At the HSE06 with spin–orbit coupling level, GaAs/In0.5Al0.5P, (001) orientation, at the in-plane lattice constant of AlAs shows a ΔEc (In0.5Al0.5P relative to GaAs) of 0.147 eV, a ΔEv (GaAs relative to In0.5Al0.5P) of 0.776 eV, a calculated Eg(GaAs) of 1.27 eV and a calculated Eg(In0.5Al0.5P) of 2.19 eV. In the lab, the interface of GaAs with In0.5Al0.5P shows a conduction band offset of 0.31 eV (In0.5Al0.5P's edge is the higher) and a valence band offset of 0.62 eV (GaAs's edge is the higher).
According to r²SCAN+rVV10 with HSE06 band edges, the K2MgH4(001)/InP(100) interface, lattice match 2 has a ΔEv (K2MgH4 relative to InP) of -2.05 eV and a ΔEc (K2MgH4 relative to InP) of 1.18 eV.
According to r²SCAN+rVV10, Fm-3m Ni(110) on Fd-3m Ti2C(110) has a work of interfacial separation of 4.11 J/m^2, a shortest interatomic distance across the interface of 2.21 Å and a work function of Ni minus that of Ti2C of 0.720 eV.
According to r²SCAN+rVV10, ZrNBr/GeH bilayer has an E_bind of 8.64 meV Å⁻², an interlayer separation of 2.70 Å and an interfacial dipole step ΔV of -0.0501 eV.